DFT results

According to GW (G0W0@PBE), rock salt PbS (+2.4% shear strain between [001] and [110]) has a calculated E$_{g}$ (direct) of 0.766 eV. Measurements on unstrained PbS (rocksalt, Fm-3m) find a smallest direct gap of 0.41 eV (300 K).
According to DFT-PBEsol, stishovite (O$_{2}$Si) in P4$_{2}$/mnm has a crystal density of 4.228 g/cm3, a unit-cell parameter a of 4.194 Å, a unit-cell parameter c of 2.683 Å and an average distance from the Si site to its 4 nearest neighbors of 1.768 Å. Measurements on it find a density of 4.291 g/cm³ (stishovite) and a = 4.18, c = 2.66 Å (stishovite, 298 K).
According to DFT-PBEsol, Al$_{2}$GaO$_{6}$Sc in R3 has a bulk elastic modulus of 214 GPa.
According to AM05, cubic GeMg$_{2}$ (remark: doubtful: the gap is so narrow that the bands may be crossed or inverted) has a calculated E$_{g}$ (direct) of 1.044 eV. Experiment gives it a smallest direct gap of 1.64 eV.
At the rev-vdW-DF2 level, SnSi4C in P3m1 shows a N(E) within ~0.2 eV of E$_{F}$ of 0.197 states/eV per atom.
According to DFT-PBE, ordered Al$_{0.5}$Ga$_{1.5}$O$_{3}$ in R3 has a unit-cell parameter a of 4.996 Å, a unit-cell parameter c of 13.49 Å, a crystal density of 5.674 g/cm3 and an average distance from each atom to its closest neighbor of 1.925 Å.
According to revPBE, a two-dimensional (2D) nanosheet of BiSb$_{3}$Se$_{6}$ (+1.5% biaxial strain in its plane) has a valence band maximum below the vacuum level of 5.44 eV.
According to DFT-PBEsol, CdMg4O5 in I-4m2 (-1.6% biaxial strain in the (001) plane) has a wavenumber of the lowest-lying optical phonon at the Brillouin zone centre (negative if imaginary) of 71.18 cm⁻¹, an orientationally averaged electronic relative permittivity ε$_{r}$,∞ of 3.557 and an orientationally averaged refractive index in the long-wavelength limit of 1.886.
According to DFT-PBE, LaO$_{6}$RbTi$_{2}$ in P4/mmm has a wavenumber of the lowest-lying optical phonon at the Brillouin zone centre (negative if imaginary) of -162.5 cm⁻¹.
According to DFT (LDA), ordered Hf$_{0.5}$Zr$_{0.5}$O$_{2}$ in Pmmn has a calculated E$_{g}$ (direct) of 4.090 eV.
According to DFT (LDA), lacunar spinel AlMo$_{4}$S$_{8}$ in F$\bar{4}$3m (at 4.5 GPa) has a N(E) within ~0.4 eV of E$_{F}$ of 0.516 states/eV per atom.
At the r2SCAN0 level, Sb$_{2}$Te$_{3}$ in Pnma (+3% biaxial strain in the (100) plane, other dimensions held) shows a calculated E$_{g}$ (direct) of 1.694 eV.